Simulation summary

Compound  Symmetry  System  Theory  Remark  Result
C3NH5Br  P-1  sheet, 2 layers  DFT (LDA)  -  cleaving energy 0.3 J/m²
ZrSnTe4  P2/m, monoclinic  isolated sheet, 1L  HISS  -  E_vac − EF 5.7 eV
Cd3Zn3S2Te4  Pm  -  DFT-r2SCAN  -  calculated density 5.399 g/cc; average nearest-neighbor distance 2.541 Å; lattice parameter a 7.451 Å; lattice parameter b 4.310 Å; lattice parameter c 10.61 Å; conventional-cell β 90.19 deg
K2Li2PbO4  C2/m  -  vdW-DF-cx  -  me* 0.44 m_0
SrPtZn  P4/nmm, tetragonal  -  DFT-PBEsol  -  bulk elastic modulus 62 GPa
Cu2Sb-type MnAlGe  -  Pb atom occupying a Ge lattice site (PbGe), substituted fraction x = 1/8  DFT (LDA)  -  DOS near EF (about ±0.4 eV) 0.469 states/eV per atom; spin polarisation near the Fermi level 6.04 %; total spin moment ms of the cell 18.21 Bohr magnetons; highest spin moment of any atom 2.571 Bohr magnetons
YIrSi3  I4mm  -  DFT-r2SCAN  -  formation enthalpy -0.8 eV atom⁻¹
Mg3Au12In  P4/mmm, tetragonal  neutral Mg-site vacancy (VMg) (site 2 of 2), 32-atom simulation cell  DFT-r2SCAN  -  DOS near EF (about ±0.4 eV) 0.297 states/eV per atom
Sn2S3Te  -  N substituting for S (site 2 of 3) in a sheet, 1 in 18  DFT-r2SCAN  -  energy of substitution 2.3 eV
SrTe3 (100)  P-421m, tetragonal  film thickness 7.8 Å  DFT-PBEsol  -  calculated VBM–CBM gap 1.1 eV
In4NP2As  Pm, monoclinic  neutral In-site vacancy (VIn) (site 1 of 4), pure-element reservoirs, 32-atom supercell  DFT-HSE06  doubtful: it includes the strain energy of another functional's geometry  defect formation energy 3.7 eV
MgIr4Zn2Ga  P4/mmm  neutral Ga-on-Zn antisite (site 2 of 2), 32-atom cell, from the pure elements  r2SCAN+SOC  doubtful: it includes the strain energy of another functional's geometry  defect formation energy -1.0 eV